Calculated properties

r2SCAN ΔSCF on r2SCAN+rVV10 geometries run on hydroxylated monoclinic ZrO2(-111) surface (4.5 bridging OH/nm²), surface Zr atom (bonded to 7 O, and to O of the adsorbate; 1.2 Å below the adsorbate-free surface's top heavy atom) beside the adsorbed product of the step OH* + MeSO3H → O3SMe* + H2O, coverage 0.75 per nm² (remark: its lab check passed, but had no case like this; its calibration, in a metal, may not carry over; the product may have lower forms; less sure for a transition metal in a compound) finished: Zr 3d5/2 binding energy (referenced to the vacuum level of the adsorbate-free surface, calibrated to one measured line) = 186.57 eV